{"formula": "ordered SnS0.5Se0.5", "case": "nanosheet", "xc": "DFT (PBE)", "in-plane ⟨Y2D⟩ [N/m]": 29.04}
{"formula": "GaB5N6", "sg": "P-62m", "xc": "PBE0", "calculated E_gap [eV]": 5.91}